{"compound": "Hf₂Nb₂Al₃", "space_group": "P6/mmm", "system": "fixed Hf₂Zr₂Al₃ cell", "method": "PBEsol", "bulk resistivity at room temperature [micro-ohm cm]": 90.3}
{"compound": "Sc₂GeN", "space_group": "P6₃/mmc", "method": "PBEsol", "bulk resistivity at room temperature [micro-ohm cm]": 23.8}
{"compound": "Ta3CuAl2", "space_group": "P2/m", "method": "r²SCAN", "bulk resistivity at room temperature [micro-ohm cm]": 23.6}
{"compound": "BaAuIn₃", "space_group": "I4mm", "method": "r²SCAN", "bulk resistivity at room temperature [micro-ohm cm]": 17.6}
{"compound": "ScTiCu₄In₂", "space_group": "P4/mmm", "method": "PBEsol", "bulk resistivity at room temperature [micro-ohm cm]": 15.3}
{"compound": "TiW3", "space_group": "P2/m", "method": "r²SCAN", "bulk resistivity at room temperature [micro-ohm cm]": 12.9}
{"compound": "YAuIn5", "space_group": "P4/mmm", "method": "PBEsol", "bulk resistivity at room temperature [micro-ohm cm]": 20.9}
{"compound": "BaZnSnSi₂", "space_group": "I4̄m2", "method": "PBEsol", "bulk resistivity at room temperature [micro-ohm cm]": 37.8}